[LDA] rutile TiO2 with 2 Al for Ti and 1 O vacancy in 8 formula units, lowest arrangement found, (110) film at +1% biaxial strain, space group Cm, the ideal rutile cell's axes a ≤ b, single domain at 0 K and fixed strain (remark: the same calculation in r2SCAN+rVV10 missed its lab check; the cell is polar, so this may be a frozen ferroelectric's response; r2SCAN+rVV10 missed a lab check of how strain shifts anatase's soft mode; undoped rutile TiO2 comes out much too soft): field-induced polarization perpendicular to the film at 1 MV/cm, for the softer field polarity = 4.50 μC/cm2, volumetric energy storage density (ESD) at 1 MV/cm across the film thickness in the softer bias polarity = 2.46 J/cm³
[LDA] TiO₂ in the rutile structure with Al on 2 of the Ti sites and 1 O site left vacant in 16 formula units, lowest arrangement found, (110) film at -2% biaxial strain, space group Fmm2, the ideal rutile cell's axes a ≤ b, single domain at 0 K and fixed strain (remark: the same calculation in r2SCAN+rVV10 missed its lab check; the rutile cell can't hold a distortion that may lower it; for one orientation of the dopants; the field probably drives it into or near another form; the cell is polar, so this may be a frozen ferroelectric's response; r2SCAN+rVV10 missed a lab check of how strain shifts anatase's soft mode; undoped rutile TiO2 comes out much too soft): field-induced polarization perpendicular to the film at 1 MV/cm, for the softer field polarity = 24.65 μC/cm2, volumetric energy storage density (ESD) at 1 MV/cm across the film thickness in the softer bias polarity = 14.74 J/cm³